crystal & space group & system & method & remark & result \\
\hline
Mg$_{5}$SrO$_{6}$ & C2/m & - & vdW-DF-cx & - & mean electron effective mass 0.32 electron masses \\
Ir$_{4}$Fe$_{3}$Cr & I4/mmm & (100) surface, film 3.7 angstroms in thickness & r²SCAN & doubtful & density of states within about 0.2 eV of the Fermi level 1.041 states/eV per atom; spin polarisation near the Fermi level -32.71 %; largest spin moment on one atom 3.213 μB \\
V3Mn2Al2 & R-3m & neutral Al vacancy, 28-atom cell & r²SCAN & doubtful & largest shift of a host atom 0.167 Å \\
Ni$_{4}$RhSc & F$\bar{4}$3m & neutral antisite scandium on the rhodium sublattice ($\mathrm{Sc_{Rh}}$), simulation box of 24 atoms & HISS & doubtful: the cells may be in different spin or electronic states, so their differences needn't come from the stated change & density of states within about 0.4 eV of the Fermi level 0.413 states/eV per atom; spin polarisation near the Fermi level -46.44 %; net spin moment of the cell 9.07 μB; largest spin moment on one atom 0.911 μB \\
HgZn$_{5}$Cd$_{2}$S$_{2}$Te$_{6}$ & Amm2 & - & GGA-PBEsol & - & volume 27.8 Å³ per atom \\
lanthanum yttriate & C2/m & - & GGA-PBEsol & - & hole mass (harmonic mean over directions) 1.928 m_e; shear modulus (Hill average) 47.14 GPa; Young's modulus (Hill average) 126.4 GPa; energy of mixing from La2O3 and Y2O3 in the P-3m1 structure 25.10 meV/atom; Poisson's ratio (Hill average) 0.340; longitudinal speed of sound in a polycrystal 5.589 km/s \\
RhLa$_{2}$As$_{2}$ & P6$_{3}$/mmc & (11$\bar{2}$0) surface, film 8.5 angstroms in thickness & r²SCAN & - & work function 3.59 eV \\
indium orthotantalate & C2/m & (001) surface, film 19.9 angstroms in thickness & GGA-PBEsol & - & electron affinity 5.84 eV \\
Rb$_{2}$TeSe$_{2}$ & Cmc2$_{1}$ & - & MACE-MPA-0+D3(BJ) (machine-learned potential) & - & shear modulus (Hill average) 8.88 GPa; Young's modulus (Hill average) 22.97 GPa; Poisson's ratio (Hill average) 0.293; longitudinal speed of sound in a polycrystal 2.654 km/s; transverse speed of sound in a polycrystal 1.436 km/s; elastic Debye temperature 145.6 K \\
1T-HfTe2 & P-3m1 & Sb substituting for Hf, 1 in 9 & rev-vdW-DF2 & doubtful & density of states within about 0.4 eV of the Fermi level 0.278 states/eV per atom \\
In$_{6}$Pt$_{4}$Ba & I$\bar{4}$2m & - & PET-MAD-S 1.6 (machine-learned potential) & without LO-TO splitting & highest zone-center phonon frequency 202 cm⁻¹ \\
RhCr & Cmmm & - & MACE-MPA-0 (machine-learned potential) & - & formation energy -0.09 eV per atom \\
rubidium lanthanum sulfide RbLaS₂ & R3̄m, no. 166 & (112̄0) slab, t_film = 6.4 Å & HSE & - & mean distance to the nearest neighbour 2.921 Å; distance between the film's outermost nuclei 4.591 Å; shortest distance between two atoms 2.725 Å \\
diiron carbide & - & thin (010)-oriented layer, thickness ~10 Å, Ni replacing the outermost Fe atoms & GGA-PBEsol & - & net magnetic moment 0.79 μB per atom \\
strontium monosulfide & - & thin (001)-oriented layer, thickness ~15 Å, Cd replacing the outermost Sr atoms & LAK & - & ionization potential 6.33 eV \\
zirconium orthogermanate & P4/nbm & - & HSE & doubtful & hole mass (harmonic mean over directions) 2.069 m_e \\
RhLiNa$_{2}$H$_{6}$ & Fm$\bar{3}$m & lead dopant on a lithium site ($\mathrm{Pb_{Li}}$), 1-in-4 replacement & GAM & doubtful: the moment doesn't fit the electron count, so bands are partly filled on this k-mesh & net spin moment of the cell 0.739 μB; largest spin moment on one atom 0.168 μB \\
RbCl$_{2}$ & I4/mmm & (100) surface, film 11.2 angstroms in thickness & DFT-LDA & - & ionization potential 5.64 eV \\
Zn$_{2}$Pt$_{2}$La & I4/mmm & - & r2SCAN+SOC & - & density of states within about 0.2 eV of the Fermi level 0.432 states/eV per atom \\
MgCaGe & P4/nmm & antimony dopant on a germanium site ($\mathrm{Sb_{Ge}}$), 1-in-8 replacement & r²SCAN & - & lattice constant a 4.424 Å; lattice constant c 7.365 Å; mean distance from the doped site to its 9 nearest neighbours 3.126 Å; change in volume per atom 1.820 % \\
NbTiSi & P$\bar{6}$2m & (10$\bar{1}$0) surface, film 17.6 angstroms in thickness & HSE & doubtful: it includes the strain energy of another functional's geometry & surface energy 2.65 J/m² \\
HgCd$_{7}$S$_{6}$Se$_{2}$ & P3m1 & bismuth dopant on a selenium site ($\mathrm{Bi_{Se}}$) (next to 4 Cd), 1-in-6 replacement & GAM & doubtful: the moment doesn't fit the electron count, so bands are partly filled on this k-mesh & net spin moment of the cell 0.751 μB; largest spin moment on one atom 0.213 μB \\
Ni$_{5}$CoS$_{8}$ & I$\bar{4}$m2 & neutral vacant sulfur site ($\mathrm{Va_{S}}$) (next to 4 Ni), simulation box of 28 atoms & r2SCAN+rVV10 & - & density of states within about 0.4 eV of the Fermi level 0.505 states/eV per atom \\
W$_{2}$S$_{3}$Te & Cm & - & HISS & - & mean electron effective mass 0.47 electron masses \\